With r2SCAN+rVV10, we obtain for Ce-doped polar orthorhombic HfO2 (Pca2₁) with Ce on 6.25% of cation sites (coherently strained (001) film, +2% biaxial, disorder represented by one Hf30Ce2O64 quasirandom cell, single ferroelectric domain, 1-axis long, 3-axis parallel to the fluorite-referenced polarization) a clamped-ion piezoelectric constant e33 of 0.58 C/m², an internal-strain part of the piezoelectric constant e33 of -2.71 C/m² and a clamped-ion elastic constant C33 of 425 GPa.
Calculations on the gas-phase dissociative ionization e⁻ + BMe(OEt) → BMe + OEt⁺ (rearranged) + 2 e⁻ with CCSD(T)//ωB97X-D3(BJ) (remark: not checked against measurements) yield a thermochemical threshold energy at 0 K of 10.91 eV.
Calculations on the O vacancy in magnesia (neutral, defect concentration 1 × 10²⁰ cm⁻³) with PBEsol (partly with r2SCAN force constants) + T-matrix and Boltzmann transport (remark: the same calculation in r2SCAN missed its lab check; the change in the bonds probably reaches beyond the atoms calculated; a lower structure may have been missed; this charge state may not be the stable one) yield a lattice thermal conductivity at 200 K of 78.6 W/(m K), a lattice thermal conductivity at 400 K of 36.6 W/(m K) and a lattice thermal conductivity at 600 K of 23.0 W/(m K).
Calculations on the reaction O-H* + O-Sn(NMe2)3* → (O)2Sn(NMe2)2* + HNMe2 (later ligand exchange; following O-H* + Sn(NMe2)4 → O-Sn(NMe2)3* + HNMe2; the grafted Sn is bonded to one O of the surface) on amorphous SiO2 with an areal OH density of 4.1 groups/nm² (surface cell area 1.45 nm²) with rev-vdW-DF2//r2SCAN+rVV10 (remark: not checked against measurements; one patch of a glass that a learned potential made) yield a reaction energy (to the separated products) of 0.42 eV, a reaction energy (to the adsorbed products, before desorption) of -0.37 eV and a desorption energy of the gaseous product of 0.78 eV.
Calculations on the dissociation of adsorbed CHCO into adsorbed CHC and O on O-precovered Rh(111) (6.0 O atoms per nm²) (1.01 nm² surface supercell) with r2SCAN+rVV10//rev-vdW-DF2 (remark: not checked against measurements; the slab's lower magnetic state isn't used) yield a reaction energy (each species adsorbed separately) of 0.83 eV.
Calculations on the reaction [C6H6N]* + MoCl5 → Cl* + [C6H6N]MoCl4 at a full inhibitor layer of aniline (bound by aniline + OH* → C6H6N* + H2O; 2.7 per nm²), less one molecule per cell, on native oxide of molybdenum, modeled as amorphous MoO3 with 4.1 OH per nm² (1.46 nm² surface unit cell, gas-phase pressure of 10 Pa) with transition-state theory on HSE06-D3(BJ)//r2SCAN+rVV10 (remark: not checked against measurements; a structure isn't fully relaxed; an inhibitor lifts off the surface, over an unknown barrier; from a constrained structure, not a true saddle; its electronic state is in doubt; one patch of a glass that a learned potential made; with estimated vibrations) yield a log10 of the net rate per site in s⁻¹, ignoring competing reactions (250 °C) of 1.8, a log10 of the net rate per site in s⁻¹, ignoring competing reactions (400 °C) of 4.0 and a log10 of the net rate per site in s⁻¹, ignoring competing reactions (550 °C) of 3.9.
With PBEsol ΔSCF on r2SCAN+rVV10 geometries, we obtain for an F atom (in C4F5; bonded to C; F-C 1.38 Å; one of 2 alike) of reacted hexafluorobutadiene (split into C4F5 (on Hf and O) and F (on Hf)) on bare m-HfO2(-111) surface (areal coverage of 0.76 per square nanometer) (remark: not checked against measurements; other products may be lower) a core-level F 1s binding-energy shift (relative to F bonded to C in gaseous C4F6, 1.31 Å from its heavy neighbour) of -2.75 eV.
Calculations on zinc-blende GeSi (modeled as an ordered crystal) with PBEsol (partly with r2SCAN force constants) + Boltzmann transport (3- and 4-phonon and isotope scattering) (remark: not checked against measurements; the real, disordered material conducts heat much less well) yield a lattice thermal conductivity at 200 K of 170 W/(m K), a lattice thermal conductivity at 300 K of 109 W/(m K), a lattice thermal conductivity at 400 K of 78.5 W/(m K) and a lattice thermal conductivity at 600 K of 48.7 W/(m K).